hcp hafnium | PBEsol | average DOS within approximately ±0.2 eV of the Fermi level 0.794 states/eV per atom | ⟨v_F⟩ 3.955 10⁵ m/s